DFT results

According to DFT (PBEsol), Fe2TiAl (Fm-3m) has a bulk modulus B of 202 GPa.
At the r2SCAN meta-GGA level, Ca4Ga5As (P21/m) shows a formation energy of -0.8 eV/atom.